HSE06@PBE run on B4P3Sb (P-43m, No. 215) finished: calculated E_g = 1.6 eV
RPBE run on ReSb4 (P-1, No. 2) finished: density of states within about 0.4 eV of the Fermi energy = 0.459 states/eV per atom
MACE-MPA-0 (machine-learned potential) run on CuNi5 (Cm, No. 8) finished: shear modulus (VRH average) = 76.94 GPa, VRH-averaged elastic modulus E = 202.1 GPa, max. Γ phonon freq. (computed cell) = 276.6 cm-1, Hill-averaged Poisson ratio = 0.313, longitudinal wave velocity of the polycrystalline aggregate = 5.626 km s⁻¹, isotropic aggregate V_S = 2.934 km s⁻¹
WC run on rock-salt NaCl (Fm-3m), (110) surface, 9.9 Å film (remark: doubtful: it includes the strain energy of another functional's geometry) finished: specific surface energy = 0.4 J m⁻²; vs experiment: NaCl (Fm-3m): surface energy = 0.3 J/m² (single crystal)